{"formula": "GeBiSb3Te7", "sg": "No. 156", "case": "+1.5% biaxial strain in (0001), no Poisson relaxation", "xc": "r2SCAN+rVV10", "mean nearest-neighbour distance [angstrom]": 3.041, "distance from antimony to the closest atom in its first coordination shell [angstrom]": 3.020, "longest center-to-vertex distance in the Sb coordination polyhedron [angstrom]": 3.204}
{"formula": "Mo3TaS5Se3", "sg": "No. 156", "case": "+1% (0001) biaxial strain", "xc": "r2SCAN+D3(BJ)", "elastic strain energy [meV per atom]": 2.836, "average of the two in-plane principal stresses (tension taken as positive) [GPa]": 2.508}
{"formula": "MgVAsO6", "sg": "Cm", "xc": "GGA-PBEsol", "calculated bandgap [eV]": 2.2}
{"formula": "ordered Ge0.3Si0.7", "sg": "No. 8", "case": "uniaxial strain ε = -2.4% along [010]", "xc": "GGA-PBE", "elastic strain energy [meV per atom]": 5.822, "axial stress under uniaxial loading (tensile positive) [GPa]": -3.684}
{"formula": "ScAl3O6", "sg": "Pm", "xc": "MACE-MPA-0 (machine-learned potential)", "polycrystalline shear modulus in the Voigt-Reuss-Hill approximation [GPa]": 39.67, "polycrystalline Young's modulus (Hill) [GPa]": 108.7, "Poisson's ratio (Voigt–Reuss–Hill average)": 0.370, "isotropic aggregate V_P [km/s]": 7.476, "polycrystalline transverse sound velocity [km/s]": 3.398, "θ_D from the mean sound velocity [K]": 517.2}
{"formula": "VTaO5", "sg": "No. 11", "case": "uniaxial strain ε = -1% along [100]", "xc": "GGA-PBEsol", "directionally averaged hole effective mass (harmonic mean) [m₀]": 2.365, "elastic strain energy [meV per atom]": 1.243, "axial stress under uniaxial loading (tensile positive) [GPa]": -3.348}
{"formula": "ordered PdSe0.5S1.5", "sg": "No. 7", "xc": "rev-vdW-DF2", "formation energy [eV/atom]": -0.3}
{"formula": "Sr2MgIrO6", "sg": "Fm-3m", "case": "-1.2% biaxial strain in the (001) plane", "xc": "PET-OMat-S (machine-learned potential)", "remark": "not the ground state", "elastic strain energy [meV per atom]": 2.985, "average of the two in-plane principal stresses (tension taken as positive) [GPa]": -3.245}
{"formula": "ordered Sc0.75In0.25N", "sg": "No. 139", "case": "+2% biaxial strain in (001), no Poisson relaxation", "xc": "PET-MAD-S 1.6 (machine-learned potential)", "elastic strain energy [meV per atom]": 12.24, "average of the two in-plane principal stresses (tension taken as positive) [GPa]": 8.028}
{"formula": "SrTiO3 (strontium titanium oxide)", "sg": "No. 38", "xc": "PBE0", "calculated bandgap [eV]": 4.1, "experiment": "SrTiO3 (cubic perovskite, Pm-3m): band gap 3.2 eV"}
{"formula": "Pt3TeSe5", "sg": "No. 156", "case": "+2.4% biaxial strain in (0001), no Poisson relaxation", "xc": "r2SCAN+D3(BJ)", "density of states within about 0.2 eV of the Fermi energy [states/eV per atom]": 0.299, "elastic strain energy [meV per atom]": 17.35, "average of the two in-plane principal stresses (tension taken as positive) [GPa]": 5.142}
{"formula": "VO2 (vanadium dioxide)", "sg": "No. 136", "case": "in the SnO2 lattice", "xc": "SevenNet-0 (machine-learned potential)", "remark": "without LO-TO splitting", "highest-frequency Γ mode without LO–TO splitting [cm^-1]": 496, "experiment": "unstrained VO2 (low-temperature phase, P21/c): highest zone-centre phonon 710 cm⁻¹ (infrared-active, E perpendicular to a_m, infrared spectroscopy)"}
{"formula": "Ni5Pd4Fe2Mn", "sg": "No. 25", "xc": "r²SCAN", "density of states within about 0.4 eV of the Fermi energy [states/eV per atom]": 0.553, "near-E_F spin polarization [%]": -49.86, "largest on-site spin moment [μ_B]": 3.942}
{"formula": "Zn6S5Te", "sg": "No. 8", "xc": "PET-OMAD-S (machine-learned potential)", "formation energy [eV/atom]": -0.7}
{"formula": "Ca2ZrSnO6", "sg": "Fm-3m", "xc": "GGA-PBE", "atomic volume [Å³ per atom]": 14}
{"formula": "Sn2AgAuLi2", "sg": "No. 187", "xc": "GGA-PBE", "remark": "doubtful: it includes the strain energy of another functional's geometry", "formation energy [eV/atom]": -0.3}